Computed values

r2SCAN+rVV10 run on TiN(100) [Fm-3m] on top of Pd2Si(10-10) [P-62m] finished: shortest interatomic distance across the interface = 2.21 Å, ΔΦ (film relative to the substrate) = -1.81 eV